DFT results

trigonal Ta3TiC2Sn2 [P3m1] | TM | cell volume per atom 15.2 Å³/atom
rhombohedral In7As6Sb [R3m] | DFT-PBEsol | G_VRH 24.58 GPa | E_Hill 63.90 GPa | C11 90.47 GPa | C12 37.46 GPa | C13 31.22 GPa | C33 97.83 GPa
Si2CGe [Pmm2], -2.25% uniaxial strain along [010] | GFN1-xTB (tight binding) | cell volume per atom 16.8 Å³/atom
tetragonal MgCu4P2 [P42/mnm] | PET-OMAD-S (machine-learned potential) | minimum optical phonon frequency ω_min at the Γ point (imaginary modes negative) 73.15 cm-1
Ti2MoC2Si [P63mc] | DFT-r2SCAN | a-axis length 3.071 Å | unit-cell parameter c 17.40 Å | D_calc 5.696 g/cm^3 | average nearest-neighbor distance 2.200 Å
TiAl3-type VPd3, under +3% shear between [100] and [001] | MEAM (force field) (remark: without LO-TO splitting) | ω_max(Γ) 275 cm-1
trigonal GaB3N3As [P3m1] | DFT-r2SCAN | formation enthalpy -0.20 eV per atom
monoclinic KSnBrI2 [P21/m] | DFT-HSE06 | calculated band gap 2.89 eV
La3O4Cl [P4/mmm] | DFT-r2SCAN | effective mass of electrons 0.64 m_e
ZrNbCO [P4/mmm] | MACE-MPA-0 (machine-learned potential) | G_VRH 90.58 GPa | E_Hill 246.5 GPa | C11 429.5 GPa | C12 307.8 GPa | C13 169.4 GPa | C33 510.2 GPa
orthorhombic Ga5P4Sb [Imm2], under biaxial strain of +1% in the (100) plane | DFT-r2SCAN (remark: without LO-TO splitting) | ω_max(Γ) 372 cm-1
hexagonal AgPdH3 [P63/mmc] | DFT-r2SCAN | minimum optical phonon frequency ω_min at the Γ point (imaginary modes negative) -491.8 cm-1
monoclinic SnSi3Ge2N8 [Pm] | DFT (LDA) | formation enthalpy -0.83 eV per atom
cubic MgSr2Zn [Fm-3m] | WC | minimum optical phonon frequency ω_min at the Γ point (imaginary modes negative) 68.46 cm-1
MgCd4S2Te3 [R3m] | DFT-r2SCAN (remark: without LO-TO splitting) | ω_max(Γ) 363 cm-1
orthorhombic ScInS3 [Cmc21] | DD-r²SCANH | calculated smallest direct gap 3.156 eV
orthorhombic MnCo [Cmmm] | DFT-PBEsol (remark: not the ground state; doubtful) | magnetization M 0.37 μB per atom
rhombohedral Pb2Zn3S2Se3 [R3m] | DFT-PBEsol | effective mass of electrons 0.69 m_e
orthorhombic Y2Mn2FeCoGe4 [C222] | DFT-r2SCAN | mean density of states in a window of roughly ±0.2 eV centred on EF 0.472 states/eV per atom | spin polarization near the Fermi level -18.77 % | largest atomic spin magnetic moment 3.557 μ_B
rhombohedral LaNiCuGa [R3m] | MACE-MPA-0 (machine-learned potential) | G_VRH 28.53 GPa | E_Hill 75.72 GPa | C11 128.5 GPa | C12 60.66 GPa | C13 47.22 GPa | C33 99.32 GPa
tetragonal WCu4 [I4/m] | DFT-PBEsol | mean density of states in a window of roughly ±0.2 eV centred on EF 0.718 states/eV per atom | G_VRH 38.65 GPa | E_Hill 109.0 GPa | C11 262.9 GPa | C12 170.5 GPa | C13 166.9 GPa
orthorhombic Mg3V2O8 [Cmce] | PBE0 | calculated band gap 5.74 eV [measured: optical gap 3.85 eV (fundamental absorption boundary, optical absorption)]
orthorhombic Zr3CoAu5Al3 [Imm2] | DFT-r2SCAN | mean density of states in a window of roughly ±0.4 eV centred on EF 0.340 states/eV per atom
hexagonal ZrNi2Zn3 [P6/mmm] | DFT-PBEsol | K0 151 GPa